| crystal | symmetry | case | theory | remark | relative variation of the volume per atom [%] |
|---|---|---|---|---|---|
| tetragonal Fe2CsAs2 | I4/mmm | Si on the As site, 1 in 10 | PBEsol | doubtful | 0.358 |
| hexagonal VTa2N3 | P-6 | Hf on the Ta site (6-fold site), 25% Hf | r2SCAN | doubtful | 1.577 |
| cinnabar (mercury sulfide) | - | Al on the Hg site, 8.33% Al | r2SCAN+D3(BJ) | doubtful | -3.526 |
| cubic perovskite strontium ferrate(IV) | Pm-3m | La on the Sr site, 25% La | PBE | doubtful | 0.151 |
| tetragonal GaInCu2Se4 | I-4 | Pb on the Ga site, 1 in 4 | PBEsol | doubtful | 2.885 |
| RbCsPtI6 | F-43m | Ca substituting for Rb, 1 in 4 | PBEsol | - | -2.003 |
| NaYF4 | R-3m | O substituting for F (10-fold site), 6.25% O | PBE | - | 0.464 |
| cubic Sn2CoMn | Fm-3m | Pb on the Sn site, 25% Pb | PBEsol | not the ground state; doubtful | 6.727 |
| FeTi2P2Cl2 | P1 | Se substituting for P (4-fold site), 1 in 8 | PBEsol | doubtful: the cells may be in different spin or electronic states, so their differences needn't come from the stated change | 5.684 |
| Pd2Se3S | Pc | As substituting for Se (site 2 of 3), 16.7% As | rev-vdW-DF2 | doubtful | -7.559 |
| cubic NbLi3S4 | P-43m | As on the S site, 1 in 16 | r2SCAN | doubtful | 0.585 |